CrMnO4 (Cmmm), neutral Cr vacancy, 24-atom cell, from the pure elements | DFT (PBEsol) (remark: doubtful: it includes the strain energy of another functional's geometry) | E_f: 6.58 eV
Mg₂CdZnS₂O₂ (Pm) | DFT (PBEsol) | bulk elastic modulus: 81 GPa
BaSrMn₂O₆ (P6̄m2) | DFT (PBE) (remark: not the ground state) | net magnetization: 0.60 μB/atom
(100) SrPd₂As₂ surface (P4/nmm), 9.0 Å thick film | WC | density of states within about 0.2 eV of the Fermi energy: 0.544 states/eV per atom
W3MoSe4Te3S (Pm) | PET-OMat-S+D3(BJ) (machine-learned potential) | G_VRH: 32.75 GPa | aggregate Young's modulus Y (VRH): 81.61 GPa | highest Γ-point phonon frequency of the simulation cell: 385.4 cm-1 | energy relative to the composition-weighted average of W₃MoSe₄Te₄ and W₃MoSe₄S₄ in their Pm forms: 10.13 meV/atom | Poisson's ratio ν_H in the Hill approximation: 0.246
(010) Ga₆PAs₅ surface (Cm), 12.1 Å thick film | SevenNet-l3i5 (machine-learned potential) | surface energy σ: 0.53 J m-2
Ti₂Al₃Si (Pm) | r2SCAN meta-GGA | density of states within about 0.4 eV of the Fermi energy: 0.556 states/eV per atom | energy relative to the composition-weighted average of TiSi₂ and TiAl₂ in their Cmcm forms: 22.90 meV/atom
(110) Ti₂Ag surface (I4/mmm), 4.0 Å thick film | EAM (force field) | surface energy σ: 1.31 J m-2
TaWSe₄ (Pmmn), freestanding sheet, 2 layers thick | PBE+D3(BJ) | density of states within about 0.2 eV of the Fermi energy: 0.541 states/eV per atom
Zr₂Ti₃Nb (P6̄m2) | DFT-LDA | density of states within about 0.4 eV of the Fermi energy: 1.357 states/eV per atom
CrVP2 (Imm2), (010) surface, 7.9 Å film | DFT (PBE) (remark: doubtful) | work function Φ: 4.75 eV
silver subfluoride (Ag2F) (P-3m1), (10-10) surface, 10.2 Å film | r2SCAN+D3(BJ) | work function Φ: 4.96 eV